Computed values

Compound	Symmetry	System	Method	Remark	Depth of the conduction band minimum below the vacuum level in semilocal DFT [eV]	Semilocal IP [eV]
Ho₂MgGeO₆	#29	(100) facet	r2SCAN	about 0.4 eV less on a face of like energy; 4f levels left out	2.68	6.38
SrGe4O9	P321	(10-10) surface	r2SCAN	a learned potential puts a cut that couldn't be used 0.25 J/m² lower	4.27	8.33
BaTe₃O₉	#11	(10-1) facet	r2SCAN	-	3.15	5.62
GeSiS₃	#14	(100) facet	r²SCAN+rVV10	-	3.76	6.08
NaLi₂SF	#140	(100) facet	r²SCAN+rVV10	-	0.01	4.30
Mg₁₁CdZn₁₂O₂₄	#164	(10-12) facet	r²SCAN+rVV10	-	2.28	4.88
Hg2CdSeS2	Cmc21	(100) surface	r²SCAN+rVV10	-	4.89	5.18
monoclinic LaTaO4	P21/c	(100) surface	r2SCAN	-	2.25	6.22